According to transition-state theory on optB88-vdW//r2SCAN+rVV10, Mo(CO)6 adsorbed on a full inhibitor layer of CF3COOH (bound by CF3COOH → C2O2F3* + ½ H2; 5.6 per nm²) on bare TiN(100) surface (1.78 nm² cell) (remark: not checked against measurements; with estimated vibrations) has a common logarithm of k_des in s⁻¹ for the molecularly adsorbed species leaving intact at 150 °C of 12.4. At the transition-state theory on optB88-vdW//r2SCAN+rVV10 level, HfCl4 adsorbed on a full inhibitor layer of butylsilane (bound by SiH3(nBu) → SiC4H11* + ½ H2; 6.1 per nm²) on bare Cu(111) (1.48 nm² cell) (remark: not checked against measurements; with estimated vibrations) shows a common logarithm of k_des in s⁻¹ for the molecularly adsorbed species leaving intact at 150 °C of 12.5. At the transition-state theory on rev-vdW-DF2//r2SCAN+rVV10 level, bis(cyclopentadienyl)ruthenium adsorbed on β-Si3N4(0001) surface with 6.0 Cl atoms and 6.0 NH groups per nm² (1.50 nm² cell) (remark: not checked against measurements) shows a common logarithm of k_des in s⁻¹ for the molecularly adsorbed species leaving intact at 150 °C of 12.8. At the transition-state theory on r2SCAN+rVV10 level, tetrakis(dimethylamido)hafnium adsorbed on a full inhibitor layer of aniline (bound by aniline + OH* → C6H6N* + H2O; 4.6 per nm²) on surface-hydroxylated (-111)-oriented monoclinic HfO2 carrying 2.3 terminally bound and 2.3 bridged OH per nm² (1.31 nm² cell) (remark: not checked against measurements; with estimated vibrations) shows a common logarithm of k_des in s⁻¹ for the molecularly adsorbed species leaving intact at 150 °C of 12.8. According to transition-state theory on ωB97M-V//r2SCAN+rVV10, H2 adsorbed on methylated amorphous SiO2 (a model of SiOCH), with 2.8 Si-CH3 and 1.4 OH per nm², carrying the product of O-H* + Mo(PhEt)2 → O-Mo(PhEt)(PhEt·H)* (1.45 nm² cell) (remark: not checked against measurements; one patch of a glass that a learned potential made; the precursor's own reaction is doubtful; the slab may have a lower form) has a common logarithm of k_des in s⁻¹ for the molecularly adsorbed species leaving intact at 150 °C of 12.9, a common logarithm of k_des in s⁻¹ for the molecularly adsorbed species leaving intact at 250 °C of 12.9, a common logarithm of k_des in s⁻¹ for the molecularly adsorbed species leaving intact at 350 °C of 12.9 and a common logarithm of k_des in s⁻¹ for the molecularly adsorbed species leaving intact at 450 °C of 12.8. At the transition-state theory on rev-vdW-DF2//r2SCAN+rVV10 level, dicarbonyl(methylcyclopentadienyl)(nitrosyl)molybdenum adsorbed on a full inhibitor layer of butanethiol (bound by BuSH → C4H9S* + ½ H2; 6.1 per nm²), less one molecule per cell, on bare W(110) (1.48 nm² cell) (remark: not checked against measurements; it binds more strongly between the inhibitors; the reference layer relaxed to a lower form; with estimated vibrations) shows a common logarithm of k_des in s⁻¹ for the molecularly adsorbed species leaving intact at 150 °C of 12.6. At the transition-state theory on HSE06-D3(BJ)//r2SCAN+rVV10 level, HfCl4 adsorbed on a full inhibitor layer of butanethiol (bound by BuSH + OH* → C4H9S* + H2O; 5.7 per nm²), less one molecule per cell, on native oxide of Co metal (wurtzite CoO(0001) model, 5.7 bridging OH groups per nm²) (1.40 nm² cell) (remark: not checked against measurements; with estimated vibrations) shows a common logarithm of k_des in s⁻¹ for the molecularly adsorbed species leaving intact at 150 °C of 4.7, a common logarithm of k_des in s⁻¹ for the molecularly adsorbed species leaving intact at 250 °C of 7.2 and a common logarithm of k_des in s⁻¹ for the molecularly adsorbed species leaving intact at 350 °C of 8.9. According to transition-state theory on HSE06-D3(BJ)//r2SCAN+rVV10, bis(tert-butylimido)bis(dimethylamido)molybdenum adsorbed on H-terminated Si(100)-(2×1), one H per surface dimer atom (2.36 nm² cell) (remark: not checked against measurements) has a common logarithm of k_des in s⁻¹ for the molecularly adsorbed species leaving intact at 150 °C of 10.7 and a common logarithm of k_des in s⁻¹ for the molecularly adsorbed species leaving intact at 250 °C of 12.4. At the transition-state theory on r2SCAN+rVV10 level, bis(ethylcyclopentadienyl)ruthenium adsorbed on a full inhibitor layer of octylphosphonic acid (bound by OctPO3H2 → PC8H18O3* + ½ H2; 5.7 per nm²), less one molecule per cell, on bare Ru(0001) (1.57 nm² cell) (remark: not checked against measurements; the reference layer relaxed to a lower form; with estimated vibrations) shows a common logarithm of k_des in s⁻¹ for the molecularly adsorbed species leaving intact at 150 °C of 12.2.